Simulation summary

According to r2SCAN, Li10B14O25Cl2 in F23 has an electron polaron mass of 6.6 m_e.

According to r2SCAN+SOC, CmCoH6 in No. 166 has a magnetic anisotropy constant of 2.51 MJ/m³ and a magnetic anisotropy energy of 0.97 meV per magnetic atom.